compound  case  theory  remark  XPS binding-energy shift of Si 2p from the same atom's defect-free value [eV]
SiO2 on (001) silicon  Si atom (bonded to 3 O at 1.63 to 1.64 Å and 1 Si at 2.42 Å; 1.4 Å from the defect's centre; 3.9 Å into the amorphous SiO2 from the interface) at an O vacancy (charge 0; 3.1 Å into the amorphous SiO2 from the interface) in a stack  HSE06 ΔSCF  atoms' shifts narrowly missed their lab check; one small model of the interface; the frozen core made Si's shifts 12% too large in test molecules  -0.70